First-principles data

At the HSE06 level, a (110)-oriented surface of orthorhombic Cs2PdBi2 intermetallic [Cmcm, #63] (top layer Cs, then Bi and Cs, from the bulk band edges) shows an ionization potential of 2.72 eV. At the r²SCAN level, the (001) surface of RuIn3 [P42/mnm] (ending in half a plane of In over In) shows a WF of 4.03 eV.